Task: estimate the r²SCAN with HSE06 band edges result for the Ag/InAlP2 (110) contact (remark: this method failed a lab check: a barrier's change between two contacts on one III–V crystal; this method failed a lab check: a barrier's change between two nitrides or other such compounds on Si or Ge).
Answer: barrier height ΦBn 1.41 eV and barrier height ΦBp 0.826 eV